Simulation summary

Formula & Space group & System & Functional & Remark & Result \\
\hline
monoclinic Mg2Cd2HgTe5 & C2 & neutral Te-site vacancy (V_Te) (next to 2 Cd and 2 Mg), 30 atoms per supercell, pure elements as reference & DFT-PBEsol & - & defect formation energy 2.7 eV \\
SiSe2 & P-4m2 & sheet, 2 layers & rSCAN & - & mean electron mass 0.25 m_e \\
tetragonal ScTiO & P4/nmm & - & SevenNet-l3i5 (machine-learned potential) & doubtful: it relaxed to a cell whose proportions differ from the given one's by over 8% & shear modulus (Hill average) 38.29 GPa; Young's modulus (Hill average) 105.5 GPa; elastic constant C11 190.0 GPa; elastic constant C12 118.6 GPa; elastic constant C13 129.3 GPa; elastic constant C33 163.9 GPa \\
CoCuSnBi & P3m1 & - & DFT-r2SCAN & - & lattice constant a 4.086 Å; lattice constant c 5.168 Å; density 10.01 g/cm³; mean distance to the nearest neighbour 2.564 Å; shortest distance between two atoms 2.497 Å \\
cubic Ti3Te & Pm-3n & neutral Te antisite on the Ti site (Te_Ti), 32 atoms/cell & SOGGA & - & density of states within about 0.4 eV of the Fermi level 1.183 states/eV per atom \\
MoSi7C8 & I-4m2 & - & DFT (LDA) & - & density of states within about 0.4 eV of the Fermi level 0.270 states/eV per atom; largest spin moment on one atom 0.000 μB \\
Pb3Ti2SnO9 & Pmm2 & Cl substituting for O (site 6 of 6), 1 in 18 & rVV10 & - & computed widest gap near the Fermi level 1.223 eV; computed gap between filled and empty levels 0.000 eV \\
CuGaOS & P21/c & - & DFT-HSE06 & - & lattice constant a 8.614 Å; lattice constant b 5.440 Å; lattice constant c 5.870 Å; density 4.387 g/cm³; mean distance to the nearest neighbour 2.058 Å; β of the conventional cell 93.63 ° \\
rhombohedral Sc4HfN4(10-11) surface & R-3m & film thickness 8.2 Å & HSE03 & - & work function 3.5 eV \\
orthorhombic AuAg5Zn6 & Cmmm & - & DFT-HSE06 & - & computed band gap 0.0 eV \\
hexagonal Cu5In(10-10) surface & P-62m & film thickness 4.0 Å & DFT-r2SCAN & - & density of states within about 0.2 eV of the Fermi level 0.352 states/eV per atom \\
K3CrO8 & I-42m & neutral Li interstitial, 24-atom cell & SCAN & - & computed widest gap near the Fermi level 1.358 eV; computed gap between filled and empty levels 1.358 eV \\